Simulation summary

PtAu (P-6m2, hexagonal) (-1% strain applied along the [0001] axis) was studied in DFT (PBEsol), where its D(E) averaged from about 0.2 eV below to about 0.2 eV above EF equals 0.536 states/eV per atom, its ⟨vF⟩ equals 6.880 10⁵ m/s, its E(ε) − E(0) equals 1.011 meV atom⁻¹ and its σ (uniaxial, tension positive) equals -2.282 GPa.
Ta3Nb3Ge2 (R32) was studied in DFT-LDA (remark: doubtful: it includes the strain energy of another functional's geometry), where its formation energy per atom equals -0.3 eV/atom.
Within RPBE, Sc2O2Te (I4/mmm) is found to have a bulk modulus of 83 GPa.
A nanosheet of Cd2AsI was studied in DFT (PBE), where its formation energy per atom equals -0.3 eV/atom.